First-principles data

DFT (r2SCAN) predicts that tetragonal MnW<sub>4</sub>Nb<sub>5</sub> (P4/mmm, #123) has a logarithmic derivative of the magnetic moment with respect to volume of 4.26 and a bulk modulus under hydrostatic loading of 198 GPa.

r2SCAN shifted to the HSE06 gap predicts that TlPr(SeO4)2 (R-3) has a long-wavelength refractive index of 1.79, an electronic contribution to the dielectric constant of 3.21, a refractive index at a wavelength of 589 nm of 1.82, a Δn (long-wavelength limit) of 0.015, an optical anisotropy Δn (589 nm) of 0.015 and a V-number of 41.

DFT (r2SCAN) predicts that orthorhombic Al<sub>4</sub>RhBa (Pmma, #51) has a small-sphere absorption in water over the 400–700 nm range of 15 μm²/μm³ and a small-sphere absorption in water over the 700–1350 nm range of 5.9 μm²/μm³.

DFT (r2SCAN) predicts that tetragonal SnTiHfO<sub>6</sub> (P4<sub>2</sub>nm, #102) has an avg. Bader vol. (Hf) of 9.9 Å³, an avg. Bader vol. (Ti) of 6.9 Å³, an avg. Bader vol. (Sn) of 9.8 Å³ and an avg. Bader vol. (O) of 13.1 Å³.

DFT (r2SCAN) predicts that monoclinic Pd<sub>5</sub>MgAs<sub>2</sub> (C2/m, #12) has a DOS(E<sub>F</sub>) of 0.39 per eV per atom.

DFT (r2SCAN) predicts that Ta2TiZnBa4O12 (P4/mmm, #123) has a first-order pressure coefficient of the electronic gap of -18.0 meV/GPa, a calculated V(dE_g/dV) of 2.92 eV and a bulk modulus under hydrostatic loading of 163 GPa.

r2SCAN+rVV10 predicts that rhombohedral Ni<sub>2</sub>SbSe<sub>3</sub> (R-3m, #166) has an energy width ΔE of the hyperbolic window of 0.00 eV and an avg. Im ε<sub>inter</sub> for λ from 800 to 2500 nm of 42.

DFT (r2SCAN) gives monoclinic Zn<sub>2</sub>Ca<sub>2</sub>Ge (C2/m, #12) a DOS(E<sub>F</sub>) of 0.38 per eV per atom.